Calculated properties

Calculations on a suspended (110)-oriented film, 1.14 nm in thickness, of Cu (Fm-3m) (9 atomic layers thick, top surface covered by an ordered nitrogen overlayer at 5.5 atoms nm⁻², T = 300 K, current ∥ [001]) with DFT-r2SCAN (remark: not checked against measurements; the adsorbed layer is unstable against desorbing as molecules) yield a G_ball/W (ΔEF = -0.2 eV) of 8.05 G₀/nm, a G_ball/W (ΔEF = -0.1 eV) of 8.86 G₀/nm, a G_ball/W (ΔEF = +0.1 eV) of 8.88 G₀/nm and a G_ball/W (ΔEF = +0.2 eV) of 9.23 G₀/nm.
Calculations on the bound P–vacancy pair, with the vacancy on the Mo site, in MoSi2 (I4/mmm) (P coordinated by 7 Si and 1 Mo) with r2SCAN+rVV10 on rescaled r2SCAN geometries (remark: not checked against measurements) yield a vacancy trapping energy of interstitial phosphorus neglecting zero-point energy (positive when trapping is favorable) of 3.91 eV and a P–vacancy binding energy (relative to interstitial P, positive for attraction, with r2SCAN ZPE correction) of 3.93 eV.
With rev-vdW-DF2, we obtain for the reaction CH3CH(CH3)OH* → CH3CH(CH2)OH* + H* on Ir(111) precovered with 1.9 hfac per nm² (1.61 nm² cell, hfac: hexafluoroacetylacetonate) (remark: this method missed its lab check on clean surfaces' barriers; the clean surface's cell may differ in width) an ETS(covered) − ETS(clean), both relative to the gas phase of -0.17 eV.
Calculations on an O atom (bonded to 3 In and 1 Zn; 3.96 Å from the defect) at an O vacancy with one H 3.7 Å away (charge -1; as H on metal; the missing O was bonded to 2 Ga and 1 Zn; the metals nearest to the vacant site are Zn at 1.4 Å, In at 1.9 Å, Zn at 2.3 Å, Ga at 3.0 Å and Zn at 3.3 Å) in amorphous indium gallium zinc oxide with an atomic ratio of In:Ga:Zn = 1:1:2 with HSE06 on r2SCAN geometries (remark: such values missed their lab check; a learned potential made the glass; metals trap two of the electrons, and in HSE06 such forms are almost never as stable as charge +1) yield a ¹⁷O quadrupolar coupling constant C_Q of -1.79 MHz.
With LAK on r2SCAN geometries, we obtain for an O atom (bonded to 1 Ga and 3 Zn; 3.76 Å from the defect) at interstitial H (charge -1; as H on metal; nearest metals Zn at 1.7 Å, Zn at 1.7 Å, Ga at 3.1 Å, Ga at 3.2 Å and Ga at 3.4 Å) in amorphous Ga-Zn-O with Ga:Zn = 1:1 (remark: such values missed their lab check; a learned potential made the glass; usually not the lowest form at this charge) a ¹⁷O quadrupolar coupling constant C_Q of -2.43 MHz.
Calculations on Ru(acac)2(CO)2 adsorbed on Al-terminated RuAl(100) (acac: acetylacetonate) with detailed balance with unit sticking on rev-vdW-DF2 (remark: this method missed its lab check on binding energies) yield a log10(k_des/s⁻¹) at 200 °C of -27.6, a log10(k_des/s⁻¹) at 300 °C of -19.2 and a log10(k_des/s⁻¹) at 400 °C of -13.3.
Calculations on the formation of Mo(SiHCl2)Cl3 from MoCl4 and SiHCl via gas-phase insertion with PW6B95-D3(BJ)//ωB97X-D3(BJ) (remark: the same calculation in ωB97M-V missed its lab check on transition metals' reaction enthalpies) yield an enthalpy of reaction at 298 K of -206.7 kJ mol⁻¹.
Calculations on a defect pair of C on a lattice site and S on a lattice site (C_Si–S_Si) in diamond cubic Si (minimum-energy configuration at every charge state) with DFT-HSE06 yield a relaxation volume in charge state +1 with the Fermi level at the valence band maximum of -16.6 Å³, a charge-state +1 relaxation volume, Fermi level pinned to the conduction band edge of -19.4 Å³, a linear strain dependence of the formation energy under in-plane biaxial tension on (001), defect charge +1, Fermi level pinned at the valence band edge of 128 meV/%, a lowest slope of formation energy vs. tensile strain among defect orientations, uniaxial stress along [110], charge +1, Fermi level at the valence band maximum of -12 meV/% and a formation energy change per unit tensile strain under [110] uniaxial stress, highest value over orientations, q = +1, EF at the valence band maximum of 131 meV/%.
Calculations on the aqueous conversion of [CuI2(H2O)3] (square pyramidal, doublet) to [CuI2(H2O)4] (octahedral, doublet) (balanced with H2O(l)) with r2SCAN-D4/SMD//B3LYP-D4 with no outer waters (remark: not checked against measurements) yield a standard Gibbs free energy change at 25 °C of 10.3 kJ mol⁻¹.
With DD-PBE0 on HSE06 geometries, we obtain for a defect pair of a Ga dopant on an Al site and a Mg dopant on an Al site (Ga_Al–Mg_Al) in θ-Al2O3 (C2/m) (charge +1, spin 1, on the Al site with 4 O at a mean 1.77 Å and the Al site with 6 O at a mean 1.93 Å, about C1 symmetry, nucleus: Al with 4 O at 1.73 to 1.83 Å, 1.83 Å from the atom with the most spin) (remark: the isotropic part lacks core polarization) a ²⁷Al isotropic hyperfine coupling constant of -11.8 MHz and a ²⁷Al anisotropic hyperfine constant b (A∥ = a + 2b) of 0.67 MHz.
Calculations on a Ge dopant on a Ti site (Ge_Ti) in anatase TiO2 (μ_tot(q = +1) = 1 μB, μ_tot(q = 0) = 0 μB) with DFT-HSE06 (remark: the host also self-traps holes; from an extrapolated curve; such barriers missed their lab check, and real ones can be far lower) yield a classical hole-capture energy barrier from the crossing of the configuration-coordinate curves, initial charge 0 of 0.07 eV and a hole capture barrier from Marcus theory (initial charge state 0) of 0.08 eV.
With DFT-PBEsol, we obtain for polar orthorhombic (Pca21) HfO2 with La on 12.5% of the cation sites and compensating vacancies on 3.12% of the O sites (clamped to the polar phase's (111) plane at 0% biaxial strain, in its own lowest orientation, one quasi-random Hf28La4O62 cell) (remark: not checked against measurements) a relative energy with respect to the ferroelectric Pca2_1 film of -0.1 meV per formula unit.
Calculations on Bi incorporated on the Al sublattice in AlSb with r2SCAN+rVV10 with HSE06 band edges yield a lower end of the stable charge-state range of 0.00 e.
Calculations on the gas-phase dissociative ionization e⁻ + La(OH)(OEt)2 → La(OH)(OEt)⁺ + OEt + 2 e⁻ with B2GP-PLYP-D3(BJ)//ωB97X-D3(BJ) (remark: not checked against measurements; a structure keeps a stray imaginary mode) yield a thermodynamic threshold (T = 0 K) of 9.48 eV.
With PBEsol on HSE06 geometries, we obtain for Cd on Ga's site next to Ge on Ga's site in wurtzite GaN (P63mc) (charge +1, spin 1/2, about C1 symmetry, nucleus: Ga with 4 N at 1.93 to 1.97 Å, 5.16 Å from the atom with the most spin) (remark: the isotropic part lacks core polarization) a gallium-69 contact hyperfine constant of -14.2 MHz and a ⁶⁹Ga anisotropic hyperfine parameter b (A∥ = a + 2b) of 2.78 MHz.
With r2SCAN on r2SCAN+rVV10 geometries, we obtain for a C atom (bonded to 2 O and C) of intact adsorbed acetic acid on a-HfO2 (6.7 F/nm²) (adsorbate coverage of 0.84 per nm²) (remark: one small patch, and a learned potential made the glass; the surface is metastable, as it has a lower form; at best metastable, as a reacted form is lower; a bond of the surface opens; less sure, as electrons probably drifted into a level that the hole pulls down) a final-state Bader charge of C, including the core-hole charge of 0.45 e and an extra electrons in the adsorbate's Bader volumes with the core hole relative to the ground state (overestimate of charge transfer) of 0.39.
Calculations on an O atom (neighbours Zn at 1.90 Å (which has 4 O), Zn at 1.94 Å (4 O), Zn at 1.95 Å (4 O), Zn at 1.99 Å (4 O)) in amorphous Ga-Zn oxide (Ga:Zn = 1:5) (defect-free, quenched sample 7) with LAK ΔSCF on r2SCAN geometries (remark: not checked against measurements; a learned potential made the glass) yield an O 1s core-level binding energy shift relative to the O average in the defect-free film of -0.45 eV.
With DFT-r2SCAN, we obtain for a defect pair of an Al dopant on a Si site and a Cl dopant on a C site (Al_Si–Cl_C) in 4H-SiC (4H, q = 0, Si site (4 × C at 1.89–1.90 Å) + C site (4 × Si at 1.88–1.90 Å)) (remark: such values missed their lab check; the frozen core may make Si's shifts 10 to 20% too large) an initial-state Si 2p core-level binding-energy shift relative to the perfect crystal, averaged over 2 atoms 2.8 Å from the defect center of 0.98 eV, a silicon 2p initial-state core-level shift (CLS) in binding energy with respect to the pristine crystal, for the one atom with the lower value among 2 inequivalent types 3.2 Å from the center of the defect of -0.62 eV, a Si 2p BE(defective) − BE(pristine), initial state only, single atom, higher-valued of 2 kinds of site at 3.2 Å from the defect centre of -0.13 eV and an initial-state Si 2p core-level binding-energy shift relative to the perfect crystal, averaged over 3 atoms 3.8 Å from the defect center of 0.00 eV.
Calculations on the reaction N(g) → N(surface) on initially bare Ru(10-10), after adsorbing 6.5 N per nm² (0.92 nm² cell) with r2SCAN+rVV10 (remark: this method missed its lab check; r2SCAN+rVV10's magnetism here may be an artefact) yield a mean differential reaction energy over the range from zero to this coverage of -5.52 eV.
With r2SCAN+rVV10, we obtain for the reaction Hf(PMe3)* + 4 F* → Hf vacancy + HfF4(PMe3)(g) at a top Hf atom (originally bonded to 6 F) on amorphous HfOF2 (a-HfOF2) (surface unit cell of 1.39 nm²) (remark: not checked against measurements; one site of one small amorphous model) an energy change on desorption of the etch product of 3.26 eV.
Calculations on an O atom (bonded to 3 In and 1 Ga; 2.66 Å from the defect) at an O vacancy with one H 2.3 Å away (charge -1; as H on metal; the missing O was bonded to 2 In and 2 Ga; the metals nearest to the vacant site are In at 1.8 Å, Ga at 2.2 Å, In at 2.4 Å, Ga at 2.4 Å and In at 2.8 Å) in amorphous indium gallium zinc oxide with an atomic ratio of In:Ga:Zn = 3:2:1 with HSE06 on r2SCAN geometries (remark: such values missed their lab check; a learned potential made the glass; metals trap two of the electrons, and in HSE06 such forms are almost never as stable as charge +1) yield a ¹⁷O quadrupolar coupling constant C_Q of -1.50 MHz.
With LC-ωPBE-D3(BJ)/SMD//B3LYP-D4 with no outer waters, we obtain for the aqueous conversion of [Ag(C2HO4)(H2O)2] (distorted T-shaped, singlet, ligand bound by 1 carboxyl O, protonated at carboxyl O) to [Ag(C2HO4)(H2O)] (linear, singlet, ligand bound by 1 carboxyl O, protonated at carboxyl O) (balanced by liquid water; ligand, in any protonation state: oxalate) (remark: not checked against measurements) a standard Gibbs free energy change at 25 °C of -5.1 kJ mol⁻¹.
Calculations on the reaction Cu(dmap)2* → Cu(CH3N(CH3)CH2C(CH3)O)(dmap)* + H* on Al/Cu-terminated θ-CuAl2(101) (dmap: 1-dimethylamino-2-propoxide) with rev-vdW-DF2 (remark: this method puts whole depositions too far uphill; a bond is so stretched that an adsorbate may be little more than its pieces) yield a ΔrE for separately adsorbed species of 0.66 eV.
With DD-RSH-CAM, we obtain for a vanadium dopant on a Ga site in ordered Ga0.125Al0.875N (Cm) (ordered phase of the alloy) (remark: this method missed its lab check) a maximum stable charge state of 2 e and a lower end of the stable charge-state range of -1 e.